DFT results

According to DD-r²SCANH, Hf2TiSiO8 (I-4m2) has a calculated smallest direct gap of 6.540 eV.

According to optB86b-vdW, RbKBr2F2 (Cmcm) (+3% biaxial strain in (100), no Poisson relaxation) has a calculated smallest direct gap of 2.058 eV.